Computed values

| compound | symmetry | case | functional | remark | substitution energy [eV] |
|---|---|---|---|---|---|
| MgHg$_3$Te$_4$ | P$\bar{4}$3m | Ag substituting for Hg, 1/12 substitution | PBEsol+D3(BJ) | doubtful: it includes the strain energy of another functional's geometry | 0.82 |
| Al$_8$PAs$_6$Sb | Pmm2 | Si substituting for P, 1/4 substitution | PBEsol+D3(BJ) | doubtful: it includes the strain energy of another functional's geometry | 2.18 |
| RuCo$_2$CuAl$_4$ | C2/m | Ir substituting for Co, 1/8 substitution | AM05 | doubtful: it includes the strain energy of another functional's geometry | -0.53 |
| Na$_4$MoN$_2$O$_2$ | P$\bar{1}$ | Cl substituting for O (4-fold site), 1/8 substitution | DFT-LDA | doubtful: it includes the strain energy of another functional's geometry | 2.86 |